First-principles data

According to r2SCAN molecular dynamics, the recoil ejection of F from the surface of H/Si(100)-(2×1) (1 H per dimer atom, then H → F at 0.8 nm⁻²) (outermost F atom with 1 F-Si bond to the surface, recoil along the outward surface normal, 1.18 nm² cell, 0 K) (remark: this method missed its lab check on differences between elements' cohesive energies) has an energy threshold for recoil-induced ejection (E_thr) of 6.64 eV and a threshold recoil energy divided by the unrelaxed removal energy of 1.14.
According to r2SCAN molecular dynamics, the recoil ejection of GeH2 from the surface of (2×1)-reconstructed Si0.5Ge0.5(100) surface with one H bonded to each dimer atom and 2.4 HF per nm² added afterward (kick along the outward normal to the group GeH2 as a whole, which has 1 Ge-Si and 1 Ge-Ge bonds to the surface and whose Ge lies 2.98 Å below the highest atom, 1.22 nm² cell at 0 K) (remark: not checked against measurements) has an energy threshold for recoil-induced ejection (E_thr) of 5.49 eV and a threshold recoil energy divided by the unrelaxed removal energy of 1.24.